Computed values

Cd4SeSTe2 in Pm, No. 6 | DFT (PBEsol) | volume: 30 Å³ per atom
WMo2Si6 (tungsten molybdenum silicide) in C222, No. 21 | PET-OMAD-S+D3(BJ) (machine-learned potential) | volume: 13 Å³ per atom